DFT results

- Ba2LaAuO6 in Fm-3m: r²SCAN shear modulus G 55.5 GPa, Young modulus 146 GPa, ν 0.31, ρ_calc 7.37 g/cm³, inverse volume compressibility 130 GPa, universal elastic anisotropy index 1.3
- Cr₄Mn₃LaO₁₂ in Im3̄: r2SCAN+U shear modulus G 114 GPa, Young modulus 290 GPa, ν 0.28, ρ_calc 5.75 g/cm³, inverse volume compressibility 218 GPa, universal elastic anisotropy index 0.09
- AlTiGe in Cmcm: r²SCAN shear modulus G 83.6 GPa, Young modulus 203 GPa, ν 0.21, ρ_calc 5.20 g/cm³, inverse volume compressibility 116 GPa, universal elastic anisotropy index 0.61
- Al₂Ni₅Ge in I4/mmm: r²SCAN shear modulus G 71.6 GPa, Young modulus 191 GPa, ν 0.33, ρ_calc 7.63 g/cm³, inverse volume compressibility 190 GPa, universal elastic anisotropy index 2.9
- YbIrIn5 in P4/mmm: r²SCAN shear modulus G 38.8 GPa, Young modulus 99.3 GPa, ν 0.28, ρ_calc 9.75 g/cm³, inverse volume compressibility 74.6 GPa, universal elastic anisotropy index 0.18
- Pt₇ScGe₂ in I4/mmm: r²SCAN shear modulus G 68.8 GPa, Young modulus 186 GPa, ν 0.35, ρ_calc 15.9 g/cm³, inverse volume compressibility 206 GPa, universal elastic anisotropy index 0.33
- Mg₅LaCa₄ in P4/mmm: r²SCAN shear modulus G 15.8 GPa, Young modulus 39.8 GPa, ν 0.26, ρ_calc 2.22 g/cm³, inverse volume compressibility 27.6 GPa, universal elastic anisotropy index 3.3
- Cu₇Si in Fm3̄m: r²SCAN shear modulus G 55.0 GPa, Young modulus 149 GPa, ν 0.35, ρ_calc 8.53 g/cm³, inverse volume compressibility 167 GPa, universal elastic anisotropy index 2.3